Calculated properties

## (031)-oriented Au3Ga4Al2 surface (Immm)
DFT-r2SCAN results
surface formation energy: 0.91 J m⁻²

## (112)-oriented Mn3B4 surface (Immm)
DFT-r2SCAN results
surface formation energy: 2.21 J m⁻²

## (210)-oriented NbFeCoGa surface (F-43m)
DFT-r2SCAN results
surface formation energy: 2.48 J m⁻²

## (001)-oriented Fe2Ni surface (I4/mmm)
DFT-r2SCAN results
surface formation energy: 2.61 J m⁻²

## (010)-oriented LiO2 surface (Cccm)
DFT-r2SCAN results
remark: perhaps lowered by a distortion
surface formation energy: 0.36 J m⁻²

## (10-14)-oriented TlAgZn2O4 surface (R-3m)
DFT-r2SCAN results
surface formation energy: 0.75 J m⁻²

## (21-30)-oriented GaSnSb surface (P63mc)
r2SCAN+rVV10 results
surface formation energy: 0.61 J m⁻²

## (101)-oriented Cd4TlBiAs4 surface (P2/m)
DFT-r2SCAN results
surface formation energy: 0.36 J m⁻²

## (021)-oriented LiClO4 surface (Pnma)
DFT-r2SCAN results
surface formation energy: 0.20 J m⁻²

## (103)-oriented MnPdZn surface (P4/mmm)
DFT-r2SCAN results
surface formation energy: 1.41 J m⁻²

## (112)-oriented GaGe2Bi surface (I-42d)
r2SCAN+rVV10 results
surface formation energy: 0.68 J m⁻²

## (101)-oriented LiSr4CuNi2N4 surface (Fmmm), spin-unpolarized
DFT-r2SCAN results
surface formation energy: 0.94 J m⁻²

## TcOsB4 (P-6m2), (21-30) surface
DFT-r2SCAN results
surface formation energy: 3.28 J m⁻²

## (131)-oriented Mn2Ir surface (Cmmm)
DFT-r2SCAN results
surface formation energy: 2.09 J m⁻²

## (001)-oriented Th2Se3 surface (P-4m2)
DFT-r2SCAN results
surface formation energy: 0.55 J m⁻²

## (100)-oriented MgB13H11 surface (C2/m)
DFT-r2SCAN results
remark: may be polar
surface formation energy: 0.69 J m⁻²

## Pd2GaAs (Pmn21), (101) surface
DFT-r2SCAN results
surface formation energy: 0.92 J m⁻²

## (110)-oriented PtHg surface (P4/n)
DFT-r2SCAN results
surface formation energy: 0.80 J m⁻²

## (0001)-oriented Mn3Rh4Ge surface (R-3m)
DFT-r2SCAN results
surface formation energy: 1.79 J m⁻²

## (10-12)-oriented MnIr4Ga surface (P-6m2)
DFT-r2SCAN results
surface formation energy: 2.06 J m⁻²

## (101)-oriented tetragonal CsN3 surface
DFT-r2SCAN results
surface formation energy: 0.21 J m⁻²

## (100)-oriented AuGa2 surface (Fm-3m)
DFT-r2SCAN results
surface formation energy: 0.86 J m⁻²

## TaRhCu (Imm2), (110) surface
DFT-r2SCAN results
surface formation energy: 2.07 J m⁻²

## (001)-oriented Li2Sc3P3S surface (P4/mmm)
DFT-r2SCAN results
surface formation energy: 0.49 J m⁻²